Calculated properties

Th4OsBi3(010) surface in #13 by r2SCAN+rVV10 → E_surf 1.0 J/m²
SrAl2O4 in P21, (10-2) surface by r2SCAN+rVV10 → E_surf 1.6 J/m²
Ag2CdGeTe4(102) surface in #121 by r2SCAN → E_surf 0.3 J/m²
CuCdAlTe3(001) surface in #21 by r2SCAN → E_surf 0.3 J/m²